According to r²SCAN, AuNiTe (F-43m) has an enthalpy of formation of 0.03 eV atom⁻¹. At the GGA-PBEsol level, Zn2Pt3V (P4/mmm) (remark: without LO-TO splitting) shows a highest-frequency Γ mode without LO–TO splitting of 283 cm⁻¹. At the PET-OMat-S+D3(BJ) (machine-learned potential) level, Ag2BaSiS3Se (P1) shows a volume of 23.2 A^3/atom. At the AM05+SOC level, Zr3TiO (Pm-3m) shows an electronic DOS in a window of about ±0.2 eV centered on the Fermi energy of 0.844 states/eV per atom.